Simulation summary

* SrCaSSe in R3m: HSE06 lattice parameter a 4.231 angstrom, lattice parameter c 20.77 angstrom